| crystal | case | functional | remark | ΔE_rxn for the ligand-uptake step [eV] |
|---|---|---|---|---|
| LaCl3(10-10) | reaction La(dmae)* + Cl* + Hdmae(g) → La(dmae)2* + HCl(g) (dmae = 2-dimethylaminoethoxide) at a top La atom (originally bonded to 8 Cl), 1.96 nm² cell | HSE06-D3(BJ)//r²SCAN+rVV10 | not checked against measurements | 0.04 |
| PbF2 (β polymorph), (111) surface | reaction PbH* + F* + SiH4(g) → PbH2* + SiH3F(g) at a top Pb atom (originally bonded to 7 F), 1.35 nm² cell | rev-vdW-DF2//r²SCAN+rVV10 | not checked against measurements; a state may be metastable; may include a rearrangement of the surface | 0.32 |
| ZrF4 (β polymorph), (-111) surface | reaction Zr* + F* + SiH4(g) → ZrH* + SiH3F(g) at a top Zr atom (originally bonded to 6 F), 1.80 nm² cell | rev-vdW-DF2//r²SCAN+rVV10 | not checked against measurements | 1.13 |
| bare TiO2 anatase (101) | reaction Ti* + Hdmae(g) → Ti(dmae)* + H* (on O) (dmae = 2-dimethylaminoethoxide) at a top Ti atom (originally bonded to 5 O), 1.55 nm² cell | r²SCAN+rVV10 | not checked against measurements | -2.05 |
| fluorinated m-ZrO2(-111) with 18.0 F/nm² | reaction Zr* + F* + SiCl4(g) → ZrCl* + SiFCl3(g) at a top Zr atom (originally bonded to 6 F; already out on the surface, 6.4 Å from its lattice site), in a rebuilt form of the surface, 1.33 nm² cell | ωB97M-V//r²SCAN+rVV10 | not checked against measurements; the surface has many rebuilt forms, and lower ones may exist; the surface is metastable, as it has a lower form | -0.29 |
| CoF2(110) | reaction Co(hfac)* + F* + Hhfac(g) → Co(hfac)2* + HF(g) at a top Co atom (originally bonded to 5 F), 1.25 nm² cell | HSE06-D3(BJ)//r²SCAN+rVV10 | not checked against measurements | 0.49 |
| α-AlF3(01-12) with one added AlF3 unit | reaction Al* + PEt3(g) → Al(PEt3)* at the added Al atom (originally bonded to 5 F), 1.92 nm² cell | rev-vdW-DF2//r²SCAN+rVV10 | not checked against measurements; a state may be metastable | -1.09 |
| bare (0001) surface of α-Al2O3 | reaction AlCl3(NMe3)* + NMe3(g) → AlCl3(NMe3)2* at a top Al atom (originally bonded to 3 O), 1.37 nm² cell | r²SCAN+rVV10 | not checked against measurements; a state may be metastable | -0.30 |
| NiF2(110) | reaction Ni(NMe2)* + F* + HNMe2(g) → Ni(NMe2)2* + HF(g) at a top Ni atom (originally bonded to 5 F), 1.20 nm² cell | rev-vdW-DF2//r²SCAN+rVV10 | not checked against measurements; its electronic state is in doubt | 0.94 |
| NiCl2(10-14) with a single NiCl2 unit added | reaction Ni* + en(g) → Ni(en)* (en = ethylenediamine) at the added Ni atom (originally bonded to 4 Cl), 1.44 nm² cell | rev-vdW-DF2//r²SCAN+rVV10 | not checked against measurements | -2.67 |
| α-PdCl2(110) | reaction Pd(PEt3)* + PEt3(g) → Pd(PEt3)2* at a top Pd atom (originally bonded to 4 Cl), 1.55 nm² cell | rev-vdW-DF2//r²SCAN+rVV10 | not checked against measurements | -1.80 |
| δ-ZnCl2 cut to expose its (100) plane | reaction Zn* + Cl* + Htfac(g) → Zn(tfac)* + HCl(g) (tfac = trifluoroacetylacetonate) at a top Zn atom (originally bonded to 4 Cl), 1.82 nm² cell | ωB97M-V//r²SCAN+rVV10 | not checked against measurements | 0.34 |
| BaF2(111) | reaction Ba* + F* + SiH4(g) → BaH* + SiH3F(g) at a top Ba atom (originally bonded to 7 F), 1.48 nm² cell | HSE06-D3(BJ)//r²SCAN+rVV10 | not checked against measurements | 1.29 |
| fluorinated (111) surface of cubic bixbyite In2O3, 3.4 F atoms/nm² | reaction In* + THF(g) → In(THF)* at a top In atom (originally bonded to 3 O and 3 F), 1.78 nm² cell | RPBE//r²SCAN+rVV10 | not checked against measurements; a state may be metastable | 0.46 |
| YF3(010) with a single YF3 unit added | reaction Y(CH3)* + F* + Al(CH3)3(g) → Y(CH3)2* + AlF(CH3)2(g) at the added Y atom (originally bonded to 6 F), 1.66 nm² cell | ωB97M-V//r²SCAN+rVV10 | not checked against measurements | 0.89 |
| hexacoordinate site on the (100) face of ScF3 | reaction Sc(NH3)* + NH3(g) → Sc(NH3)2* at a top Sc atom (originally bonded to 6 F), 1.62 nm² cell | ωB97M-V//r²SCAN+rVV10 | not checked against measurements; a state may be metastable | -0.57 |